When a (100)-oriented film of HfTaSi (thickness ≈ 11 Å, indices referred to the ordered cell) is calculated with BEEF-vdW, the theoretical band gap is 0.0 eV.
We ran GAM on BaGaSnSb3 (P2_1/m) and found that its density of states within about 0.4 eV of the Fermi level is 0.286 states/eV per atom.
When Ba2MoO4 (I4/mmm) is calculated with PBEsol, the density of states within about 0.4 eV of the Fermi level is 0.389 states/eV per atom.
We ran r²SCAN on a (110)-oriented Ir3Ni7 surface (C2/m) (10.4 Å thick film) and found that its surface energy is 2.7 J/m2.
We ran BLYP on a chromium atom occupying a calcium lattice site in scheelite-type CaMoO4 (1 out of 4) and found that its net spin moment of the cell is 4 μB and its largest spin moment on one atom is 3.048 μB.
We ran r²SCAN on a beryllium atom occupying a cobalt lattice site in fct CoPt (1 out of 16) (remark: doubtful: it includes the strain energy of another functional's geometry) and found that its substitution energy is -0.6 eV.
When a (10-10)-oriented Cs2SrMnBr6 surface (P-3m1) (13.3 Å thick film) is calculated with PBEsol+DMFT, the largest lasting moment of a d shell in the paramagnet is 4.878 μB and the largest instantaneous moment of a d shell is 4.890 μB.
We ran MACE-MPA-0 (machine-learned potential) on a (001)-oriented NiSe2 surface (I4_1/amd) (9.7 Å thick film) and found that its surface energy is 0.3 J/m2.